ωB97M-V//ωB97X-D3(BJ) run on gas-phase ion-pair formation e⁻ + InMe2(O2CH) → InMe(O2CH)⁺ + CH3⁻ + e⁻ (remark: not checked against measurements) finished: thermochemical threshold energy at 0 K = 9.50 eV
r²SCAN+rVV10 run on pyrrole adsorbed on amorphous SiO2 with 2.1 OSiMe3 and 2.1 OH per nm², intact molecule, surface coverage 0.69 nm^-2 (remark: distant slab atoms move, so it may depend on the cell's size; one small patch, and a learned potential made the glass; the surface is metastable, as it has a lower form) finished: deformation energy of the surface = 0.10 eV, deformation energy of the adsorbate = 0.01 eV, interaction energy of the deformed adsorbate and surface = -0.71 eV, nonlocal dispersion term of the adsorption energy = -0.36 eV
HSE06 (relaxed in HSE06) + transition-state theory with r²SCAN prefactors run on V_O in a-In-Zn-O (In:Zn = 5:1), realization no. 3 of the 174-atom cell (remark: a learned potential made the glass; not checked against measurements; corrected for the glass's own relaxation) finished: activation energy of the defect's diffusivity (charge +2, 100 to 400 °C) = 1.39 eV, log10 of the diffusivity's Arrhenius prefactor in cm²/s (charge +2, 100 to 400 °C) = -0.4
LC-ωPBE-D3(BJ)/SMD//B3LYP-D4 run on conversion of HBr and InCl2(NH2)(H2O) to NH3 and InBrCl2(H2O) in an aqueous medium, solutes in molecular (undissociated) form, 1 M in pure water, implicit solvation only (remark: checked against only a few measurements) finished: Gibbs energy of reaction at 25 °C = -44.8 kJ/mol
RPBE-D3//r²SCAN+rVV10 run on HF adsorbed on 4H-SiC(000-1), with one H on each top C atom, coverage 1.02 per nm², intact (remark: not checked against measurements) finished: adsorption energy (negative if bound) = -0.19 eV
r²SCAN+rVV10 run on otherwise H-covered Si(110), reaction SiHCl3(g) → SiCl3* + H* (dissociative adsorption) at two top atoms that surface each other across a trough (bare Si and bare Si), 1.25 nm² cell finished: length of the new Si-Si bond in the product = 2.36 Å, length of the new H-Si bond in the product = 1.49 Å
DFT (r2SCAN) run on H_i defect in amorphous In-Ga-Zn oxide, cation ratio In:Ga:Zn = 5:1:3, hydrogen forming a hydroxyl on oxygen bound to Zn, In and Zn at 2.15, 2.22 and 2.33 Å, closest other O 2.28 Å from H, charge state -1 (remark: a learned potential made the glass; this method's wavenumbers just missed their lab check) finished: harmonic O-H stretch wavenumber = 3683 cm-1, O-H bond length = 0.968 Å, Bader charge of H = 0.57 e
DFT (r2SCAN) run on bixbyite In2O3 [Ia-3], Si on In's site next to interstitial H, charge +2, C1 symmetry, local vibrational mode: the 6th highest of 7 finished: share of the mode's kinetic energy (on the defect's Si) = 0.32, share of the mode's kinetic energy (on an O 1.70 Å from the defect's Si) = 0.30, share of the mode's kinetic energy (on an O 1.69 Å from the defect's Si) = 0.28, angle of the motion from a ⟨100⟩ direction (for the defect's Si) = 15 degrees
one-shot HSE06 on r²SCAN+rVV10 orbitals and geometries run on free-standing (100) film of 6 cation layers cut from body-centred tetragonal (P42/mnm) ZnO, pristine surface, indexed using lattice parameters 5.5, 5.5 and 3.3 Å (remark: not checked against measurements; the k-mesh can miss a band edge) finished: electron affinity (from the bulk band edge, mean of both faces) = 4.57 eV
r²SCAN+rVV10 run on bare (0001) face of ruthenium, tetrakis(dimethylamido)hafnium adsorbed on a full inhibitor layer of trichloro(propyl)silane (bound by Si(nPr)Cl3 → SiC3H7Cl* + 2 Cl*; 1.3 per nm²), 1.57 nm² periodic slab model (remark: not checked against measurements; the inhibitors move aside, over an unknown barrier) finished: molecular adsorption energy (negative if bound) = -1.83 eV
r²SCAN+rVV10//rev-vdW-DF2 run on the reaction AlH(Cp)* → AlH* + (Cp)* on Al/Rh-terminated RhAl(110) (remark: the same calculation in rev-vdW-DF2 missed its lab check) finished: activation barrier from the adsorbed reactant = 0.35 eV
TASK on r²SCAN+rVV10 geometries run on short-circuited Ru(0001)/Hf0.5Zr0.5O2(111)/Ru(0001) capacitor with a polar Pca2_1 film, 6-cation-layer ordered-alloy film, hcp Ru coherently strained to it, single domain, abrupt interfaces, cubic fluorite as the polarization reference, 1/2 O added at the top contact per cation of the outermost layer, polarized downward (remark: the same calculation in HSE06 missed its lab check) finished: electron barrier (interface that the polarization points away from) = 2.77 eV, electron barrier (interface that the polarization points toward) = 2.44 eV, hole barrier (interface that the polarization points away from) = 2.54 eV, hole barrier (interface that the polarization points toward) = 2.87 eV
a mean-field microkinetic model on r²SCAN+rVV10//rev-vdW-DF2 (worse than guessing on published processes) run on Ir deposition on an Ir(111) substrate by thermal ALD with sequential exposures to IrF6 and then Si2H6, doses: 10 Pa for 2 s then 100 Pa for 10 s, with 5 s purges (remark: this model missed its lab check; some by-products' volatility is assumed; saturation is unsure, as dense layers rebuild the surface; self-limited growth) finished: net Ir growth per cycle (400 °C) = 0.18 atoms/nm²
optB88-vdW//PBE0-D3(BJ) run on gas-phase reaction Al(CH3)Br2 → AlBr2 + CH3 (remark: not checked against measurements) finished: reaction enthalpy at 298 K = 319.2 kJ/mol
hybrid DFT (HSE06) run on rutile tin dioxide, tin monovacancy neighboring silicon at the tin position, in the lowest-lying minimum on its diffusion path (remark: a rival form or path lies close; not checked against measurements) finished: relaxation volume (charge -4, Fermi level at the valence band top) = -3.0 Å³, relaxation volume (charge -4, Fermi level at the conduction band bottom) = -38.2 Å³
HSE06 ΔSCF on r²SCAN+rVV10 geometries run on hydroxylated m-HfO2(-111) with terminal and bridging OH coverages of 2.3 and 2.3 nm⁻², O atom (in C7H12HfNO; bonded to H and Hf, and to Hf of the surface) of the adsorbed product of the step O-Hf(C5H5)(NMe2)2* + H2O → O-Hf(C5H5)(NMe2)(OH)* + HNMe2 (earlier: HfCp(NMe2)3 binds at O-H and loses NMe2 as HNMe2), surface concentration Γ = 0.76 nm⁻² (remark: not checked against measurements; the product may have lower forms) finished: core-level O 1s binding-energy shift (relative to O bonded to 2 H in gaseous H2O) = -2.59 eV
rev-vdW-DF2 on r²SCAN+rVV10 geometries run on low-k organosilicate glass (SiCOH) with a 2:3 CH3:Si ratio (Si27C18O45H54 supercell), reaction Si-O + CH3OH → Si-OCH3 + H-O of one molecule with one Si-O bond, lowest-lying among such bonds considered (remark: barely checked against measurements; the glass is a bond-switching model; probably about 0.2 eV too low, to judge by coupled cluster on molecules) finished: transition-state energy (relative to the free gas and the empty glass) = 0.70 eV
rev-vdW-DF2//r²SCAN+rVV10 run on F-terminated TiN(111) (a full F monolayer on the sites of the next N layer), reaction F* + HfCl4 → Cl* + HfFCl3, 0.93 nm² periodic slab model (remark: r2SCAN+rVV10 missed its lab check on barriers) finished: activation barrier (from the adsorbed state) = 1.14 eV, transition-state energy (relative to the separated reactants) = 0.80 eV
DD-PBE0 on r²SCAN geometries run on an extra Al atom in amorphous SiO2 of low density, charge 0, mean over cells' lowest sites (remark: not checked against measurements; the glass is a bond-switching model) finished: solution energy (against a free Al atom) = -1.46 eV
PBEsol ΔSCF on r²SCAN geometries run on beta-silicon nitride, nitrogen monovacancy neighboring phosphorus at the silicon position, charge +2, on the N site with 3 Si at 1.73 to 1.74 Å, atom: N with 1 P at 1.72 Å and 2 Si at 1.77 to 1.80 Å, 1.7 Å from the defect (remark: such values missed their lab check) finished: core-level N 1s binding-energy shift (relative to the same site in the perfect crystal) = 1.38 eV, core-level N 1s binding-energy shift (relative to the mean over N's sites in the perfect crystal) = 1.48 eV
ωB97M-V//ωB97X-D3(BJ) run on gas-phase dissociative ionization e⁻ + Mg(EtCp)2 → Mg(EtCp)⁺ + EtCp + 2 e⁻ (remark: not checked against measurements) finished: thermochemical threshold energy at 0 K = 9.79 eV
hybrid DFT (HSE06) run on wurtzite GaN with B on 6.25% of the cation sites, stress-free, one quasi-random Ga45B3N48 cell, single domain (remark: not checked against measurements) finished: elastic constant C11 = 382 GPa, elastic constant C12 = 136 GPa, elastic constant C13 = 100 GPa, elastic constant C33 = 416 GPa, elastic constant C44 = 106 GPa
scalar-relativistic r²SCAN run on neutral Mg atom interacting with a neutral Cd atom in vacuum, most stable electronic state found, E = 0 for the dissociated atoms (remark: not checked against measurements) finished: interaction energy (0.5 Å apart) = 1108.7 eV, interaction energy (0.6 Å apart) = 632.2 eV, interaction energy (0.7 Å apart) = 386.4 eV, interaction energy (0.8 Å apart) = 248.3 eV, interaction energy (0.9 Å apart) = 160.7 eV, interaction energy (1 Å apart) = 102.8 eV
DFT (PBEsol) run on Σ11 (77-1)/(-5-57)[1-10] asymmetric tilt grain boundary in diamond-cubic Ge (remark: not checked against measurements; a lower structure may exist; may depend on the cell's size) finished: grain boundary energy = 0.452 J/m²
DFT (r2SCAN) run on amorphous In-Ga-Zn oxide (In:Ga:Zn = 10:1:1), O atom (neighbours In at 2.11 Å (which has 5 O), In at 2.25 Å (6 O), In at 2.25 Å (5 O), In at 2.30 Å (5 O)), defect-free, quenched sample 4 (remark: not checked against measurements; a learned potential made the glass) finished: initial-state O 1s binding-energy shift (relative to its element's mean in the defect-free film) = 0.42 eV
LAK + Landauer transport run on symmetric [1-10] tilt grain boundary on the (112) plane of C11b MoSi2 containing Ti in place of Mo, 1.22 solute atoms/nm² (remark: the same calculation in r2SCAN missed its lab check on pure metals' clean boundaries; may not be converged; sensitive to the cell, as the crystal has few channels) finished: specific resistance added to the clean boundary's = 24.0 fΩ m², specific resistance = 40.3 fΩ m², mean electron reflection probability = 82.4 %, Landauer conductance per area = 0.02043 ×10¹⁵ S/m²
HSE06 (partly with r²SCAN force constants) + T-matrix and Boltzmann transport run on sapphire (alumina), sodium interstitial defect, q = +1, defect density 1×10²⁰ cm⁻³, without phonon-carrier scattering, orientational average (remark: the same calculation in r2SCAN missed its lab check on dopants that give free carriers; the defect's scattering is probably a little low) finished: lattice thermal conductivity at 200 K = 58.2 W/(m K), lattice thermal conductivity at 400 K = 23.1 W/(m K), lattice thermal conductivity at 600 K = 15.2 W/(m K)
HSE06 (partly with r²SCAN force constants) + T-matrix and Boltzmann transport run on boron nitride (BN) [#216], carbon at the boron position, charge state +1, free-carrier scattering neglected, defect concentration 1 × 10²⁰ cm⁻³ (remark: the same calculation in r2SCAN missed its lab check on dopants that give free carriers; the defect's scattering is probably a little low) finished: lattice thermal conductivity at 300 K (with only the defect's force-constant change) = 853 W/(m K)
ωB97M-V//ωB97X-D3(BJ) run on gas-phase dissociation B(vinyl)Cl2⁺ → BCl2⁺ + C2H3 (remark: not checked against measurements) finished: dissociation energy at 0 K = 2.14 eV
optB88-vdW//rev-vdW-DF2 run on reaction H2* + Cl* → HCl* + H* on Al/Ni-terminated NiAl(110) precovered with 8.5 Cl per nm², periodic surface cell of 0.94 square nanometres (remark: the same calculation in rev-vdW-DF2 missed its lab check on clean surfaces' barriers; the barrier may be too high, as the path starts above the reactants' lowest state; the layer rearranges into a higher form than its reference, and a lower one may exist) finished: activation barrier from the separately adsorbed reactants = 1.30 eV, reverse activation barrier from the separately adsorbed products = 0.89 eV, energy of the transition state less that on the clean surface, both relative to the gas = 1.18 eV
rev-vdW-DF2//r²SCAN+rVV10 run on nickel (100) surface, bare before adsorption, with 1.0 × 10¹⁴ H atoms/cm² adsorbed, reaction 1/2 H2(g) → H(surface), in-plane supercell area: 0.96 nm2 (remark: r2SCAN+rVV10 missed its lab check) finished: mean reaction energy (from zero up to this coverage) = -0.49 eV
DFT (PBEsol) run on a-Ta2O5 with 4.7 surface OH sites per nm², band of the O-H stretch of hydrogen-bonded OH bonded to Ta (one mode per cell), slab model with a cell area of 1.3 nm² (remark: such values missed their lab check in r2SCAN+rVV10; one small patch, and a learned potential made the glass) finished: harmonic wavenumber = 3010 cm-1